Simulation summary

ordered AlP₀.₄As₀.₆ (R3m, no. 160) | r2SCAN | ρ_calc: 3.194 g/cm³ | ⟨d_NN⟩: 2.406 Å | unit cell dimension a: 3.958 Å | cell length c: 48.48 Å | average distance from the Al site to its 4 nearest neighbors: 2.424 Å
InHBr₂ (P6₃/mmc, no. 194) | r2SCAN+D3(BJ) | ρ_calc: 5.451 g/cm³ | ⟨d_NN⟩: 2.507 Å | unit cell dimension a: 3.666 Å | cell length c: 14.43 Å | average distance from the In site to its 3 nearest neighbors: 2.116 Å
ordered CsCl₀.₂I₀.₈ (Immm, no. 71) | r2SCAN | ρ_calc: 3.602 g/cm³ | ⟨d_NN⟩: 3.755 Å | unit cell dimension a: 5.366 Å | b-axis lattice constant: 7.670 Å | cell length c: 27.05 Å | average distance from the Cs site to its 6 nearest neighbors: 3.823 Å
MgHfN₂ (R3̄m, no. 166) | r2SCAN | ρ_calc: 8.545 g/cm³ | ⟨d_NN⟩: 2.220 Å | unit cell dimension a: 3.181 Å | cell length c: 15.35 Å | average distance from the Hf site to its 6 nearest neighbors: 2.201 Å
LaSc₂NC₂ (P3̄m1, no. 164) | r2SCAN | ρ_calc: 5.083 g/cm³ | ⟨d_NN⟩: 2.397 Å | unit cell dimension a: 3.401 Å | cell length c: 8.699 Å | average distance from the C site to its 3 nearest neighbors: 2.391 Å
Cd₂BiSbO₆ (R3̄, no. 148) | r2SCAN | ρ_calc: 7.597 g/cm³ | ⟨d_NN⟩: 2.079 Å | unit cell dimension a: 5.613 Å | cell length c: 15.66 Å | average distance from the Cd site to its 3 nearest neighbors: 2.200 Å
CaPdSn (P4/nmm, no. 129) | r2SCAN | ρ_calc: 5.998 g/cm³ | ⟨d_NN⟩: 2.857 Å | unit cell dimension a: 4.622 Å | cell length c: 6.874 Å | average distance from the Pd site to its 4 nearest neighbors: 2.716 Å
CuBi2ReO6 (C2/m) | r2SCAN | ρ_calc: 9.513 g/cm³ | ⟨d_NN⟩: 2.038 Å | b-axis lattice constant: 5.419 Å | average distance from the Re site to its 6 nearest neighbors: 1.980 Å
ordered CaSe₀.₅Te₀.₅ (P4/mmm, no. 123) | r2SCAN | ρ_calc: 4.044 g/cm³ | ⟨d_NN⟩: 3.087 Å | unit cell dimension a: 4.366 Å | cell length c: 6.175 Å | average distance from the Ca site to its 6 nearest neighbors: 3.088 Å
Pb₅SiC₂ (R3m, no. 160) | r2SCAN | ρ_calc: 8.790 g/cm³ | ⟨d_NN⟩: 2.443 Å | unit cell dimension a: 3.735 Å | cell length c: 51.05 Å | average first-shell bond length around the Pb site: 2.713 Å
Ni2SnIn (P4/mmm) | r2SCAN | ρ_calc: 9.522 g/cm³ | ⟨d_NN⟩: 2.709 Å | unit cell dimension a: 4.419 Å | cell length c: 3.133 Å | average distance from the Sn site to its 12 nearest neighbors: 2.848 Å
SrNa₂SiSSe₃ (Cm, no. 8) | r2SCAN | ρ_calc: 3.640 g/cm³ | ⟨d_NN⟩: 2.458 Å | unit cell dimension a: 7.552 Å | b-axis lattice constant: 10.77 Å | cell length c: 6.109 Å | lattice angle β of the conventional cell: 127.7 °
ordered GeS₀.₇₅Te₀.₂₅ (R3m, no. 160) | r2SCAN | ρ_calc: 4.219 g/cm³ | ⟨d_NN⟩: 2.449 Å | unit cell dimension a: 4.793 Å | cell length c: 30.52 Å | average distance from the Ge site to its 4 nearest neighbors: 2.689 Å
HfTaW4 (Cmmm) | r2SCAN | ρ_calc: 17.89 g/cm³ | ⟨d_NN⟩: 2.753 Å | unit cell dimension a: 4.539 Å | b-axis lattice constant: 9.857 Å | cell length c: 4.543 Å | average distance from the Hf site to its 8 nearest neighbors: 2.851 Å
Ag7P (Fm-3m) | r2SCAN | ρ_calc: 9.524 g/cm³ | ⟨d_NN⟩: 2.894 Å | unit cell dimension a: 8.184 Å | average distance from the Ag site to its 12 nearest neighbors: 2.894 Å
TaAg₂ (Cmcm, no. 63) | PBEsol | ρ_calc: 13.06 g/cm³ | ⟨d_NN⟩: 2.814 Å | unit cell dimension a: 8.494 Å | b-axis lattice constant: 5.050 Å | cell length c: 4.703 Å | average distance d_avg from Ag to the 10 nearest atoms: 2.869 Å